{"formula": "Ca8MgPd2", "sg": "C2/m, monoclinic", "xc": "DFT (r2SCAN)", "remark": "elastically unstable", "elastic constant (C44) [GPa]": 7.4, "elastic constant (C55) [GPa]": 15.5, "elastic constant (C66) [GPa]": -2.0, "elastic constant (C15) [GPa]": -2.0, "elastic constant (C25) [GPa]": -5.2, "elastic constant (C35) [GPa]": 2.4}
{"formula": "Rh2Pt9Zn", "sg": "P4/mmm, tetragonal", "xc": "DFT (r2SCAN)", "resistivity times mean free path along worst axis [×10⁻¹⁶ Ω m²]": 17.6}
{"formula": "Ba3Bi2S7", "sg": "C2/m, monoclinic", "xc": "r2SCAN with spin–orbit coupling", "r2SCAN gap with the coupling [eV]": 1.78}
{"formula": "Lu5As2O10Cl", "sg": "C2/m, monoclinic", "xc": "DFT (r2SCAN)", "volume [Å³/atom]": 13.7}
{"formula": "Pd2AuGa", "sg": "Fmmm, orthorhombic", "xc": "DFT (r2SCAN)", "states at the Fermi level [per eV per atom]": 0.14}
{"formula": "vacancy-ordered double perovskite cesium hafnium iodide", "xc": "r2SCAN+rVV10", "electron density of states mass [m_e]": 5.0, "effective density of conduction states at 300 K [per cm³]": 2.8e+20, "distance to the next conduction band [eV]": 0.00, "hole mass [m_e]": 1.1, "hole density of states mass [m_e]": 4.4, "effective density of valence states at 300 K [per cm³]": 2.3e+20}
{"formula": "LiNpCl6", "sg": "R-3, rhombohedral", "xc": "r2SCAN+rVV10 shifted to the HSE06 gap", "refractive index at long wavelengths": 1.96, "electronic permittivity": 3.83, "refractive index at 589 nm": 2.05, "birefringence at long wavelengths": 0.006, "birefringence at 589 nm": 0.010, "onset of direct absorption at 1 per μm [eV]": 2.60}
{"formula": "Cs2TlTiCl6", "sg": "P-1, triclinic", "xc": "r2SCAN+U+rVV10", "electrons per atom (filled shells, Cs 5p)": 6.0, "band centre from the valence band top (filled shells, Cs 5p) [eV]": -7.81, "electrons per atom (filled shells, Tl 6s)": 1.9, "band centre from the valence band top (filled shells, Tl 6s) [eV]": -3.88, "electrons per atom (filled shells, Tl 6p)": 0.8, "electrons per atom (filled shells, Ti 3d)": 2.4}
{"formula": "YSbO3", "sg": "R3m, rhombohedral", "xc": "r2SCAN with spin–orbit coupling", "valence spin splitting [meV]": 9, "conduction spin splitting [meV]": 5, "conduction spin splitting coefficient α [eV Å]": 0.18}
{"formula": "Ti3RuSe6", "sg": "R-3, rhombohedral", "xc": "DFT (r2SCAN)", "states at the Fermi level [per eV per atom]": 0.53}
{"formula": "Na5Ce2F12", "sg": "C2/m, monoclinic", "xc": "r2SCAN+U", "net magnetic moment [μB/atom]": 0.05}
{"formula": "antiperovskite Y3TlC", "sg": "Pm-3m, cubic", "xc": "DFT (r2SCAN)", "colour CIELAB (L*)": 72, "colour CIELAB (a*)": 6, "colour CIELAB (b*)": -4, "colour CIELAB (C*)": 7}
{"formula": "Ta2Mn5AlB2", "sg": "P4/mbm, tetragonal", "xc": "DFT (r2SCAN)", "shear modulus [GPa]": 127, "Young's modulus [GPa]": 311, "Poisson ratio": 0.23, "density [g/cm³]": 9.78, "hydrostatic bulk modulus [GPa]": 183, "universal anisotropy index": 0.54}
{"formula": "Zr2PdN", "sg": "Cmcm", "xc": "DFT (r2SCAN)", "elastic constant (C44) [GPa]": 49.1, "elastic constant (C55) [GPa]": 90.1, "elastic constant (C66) [GPa]": 45.2}
{"formula": "Y4CuSe2S", "sg": "P2/m, monoclinic", "xc": "DFT (r2SCAN)", "width of hyperbolic range [eV]": 0.00, "mean interband ε2 from 800 to 2500 nm": 23}
{"formula": "CrRuIr4", "sg": "C2/m, monoclinic", "xc": "DFT (r2SCAN)", "plasma frequency [eV]": 5.07, "rms Fermi velocity [×10⁵ m/s]": 3.98, "resistivity times mean free path [×10⁻¹⁶ Ω m²]": 8.53, "lowest plasma frequency [eV]": 4.40, "highest plasma frequency [eV]": 6.04, "resistivity times mean free path along best axis [×10⁻¹⁶ Ω m²]": 6.49}
{"formula": "Sr2HoReO6", "sg": "Fm-3m", "xc": "DFT (r2SCAN)", "remark": "4f moments left out", "log moment slope with log volume": 0.08, "hydrostatic bulk modulus [GPa]": 163}
{"formula": "MgScSe2", "sg": "P-3m1, trigonal", "xc": "DFT (r2SCAN)", "width of hyperbolic range [eV]": 0.36, "mean interband ε2 from 800 to 2500 nm": 14}
{"formula": "V5Cr4Ga", "sg": "P4/mmm, tetragonal", "xc": "DFT (r2SCAN)", "formation energy [eV/atom]": -0.04}
{"formula": "Sr2PdGe", "sg": "Amm2, orthorhombic", "xc": "DFT (r2SCAN)", "states at the Fermi level [per eV per atom]": 0.51}
{"formula": "SrCo4In2Ge4", "sg": "I-42m", "xc": "DFT (r2SCAN)", "electrons per atom (filled shells, Co 3d)": 8.0, "band centre from the valence band top (filled shells, Co 3d) [eV]": -1.59, "electrons per atom (filled shells, In 5s)": 1.2, "band centre from the valence band top (filled shells, In 5s) [eV]": -5.55, "electrons per atom (filled shells, In 5p)": 2.0, "band centre from the valence band top (filled shells, In 5p) [eV]": -3.87}
{"formula": "Pd12Al3Bi", "sg": "P4/mmm, tetragonal", "xc": "DFT (r2SCAN)", "states at Fermi level with spin-orbit coupling [per eV per atom]": 0.60}
{"formula": "Ba2SrGa2O6", "sg": "I4/mmm, tetragonal", "xc": "DFT (r2SCAN)", "electrons per atom (filled shells, Ba 5p)": 5.9, "band centre from the valence band top (filled shells, Ba 5p) [eV]": -10.92, "electrons per atom (filled shells, Ga 4s)": 0.6, "band centre from the valence band top (filled shells, Ga 4s) [eV]": -5.94, "electrons per atom (filled shells, Ga 4p)": 0.8, "band centre from the valence band top (filled shells, Ga 4p) [eV]": -3.49}
{"formula": "Mg2Mn(PO4)2", "sg": "P21/c", "xc": "r2SCAN+U", "net magnetic moment [μB/atom]": 0.00}
{"formula": "Ca2Zn2Sn3", "sg": "Cmcm, orthorhombic", "xc": "DFT (r2SCAN)", "permittivity at 633 nm (ε1)": 1.3, "permittivity at 633 nm (ε2)": 30}
{"formula": "BaPdAsO6", "sg": "P312, trigonal", "xc": "DFT (r2SCAN)", "magnetisation [T]": 0.090, "spin polarisation at Fermi level [%]": -94}
{"formula": "C11H17NO6", "sg": "P2_1, monoclinic", "xc": "r2SCAN+rVV10", "volume [Å³/atom]": 8.3}
{"formula": "Li4EuN2", "sg": "I4_1/amd, tetragonal", "xc": "DFT (r2SCAN)", "mean Bader basin volume (Li) [Å³]": 3.6, "mean Bader basin volume (Eu) [Å³]": 22.6, "mean Bader basin volume (N) [Å³]": 27.9}
{"formula": "chopinite magnesium phosphate", "sg": "P2_1/c, monoclinic", "xc": "DFT (r2SCAN)", "distance to the next valence band [eV]": 0.00}
{"formula": "Si2Te3 (silicon telluride)", "sg": "P-31m, trigonal", "experiment": "Si2Te3 (P-31c): band gap = 2.2 eV", "xc": "hybrid DFT (HSE06)", "calculated band gap with spin-orbit coupling [eV]": 0.00}
{"formula": "Tl2PaTe3", "sg": "C2/m", "xc": "r2SCAN+rVV10", "electrons per atom (filled shells, Te 5s)": 1.7, "band centre from the valence band top (filled shells, Te 5s) [eV]": -10.89, "electrons per atom (filled shells, Te 5p)": 4.3, "band centre from the valence band top (filled shells, Te 5p) [eV]": -2.37}
{"formula": "Ba3Bi2PuO9", "sg": "P-3m1", "xc": "DFT (r2SCAN)", "hole mass (in the ab plane) [m_e]": 0.69, "hole mass (along c) [m_e]": 3.1}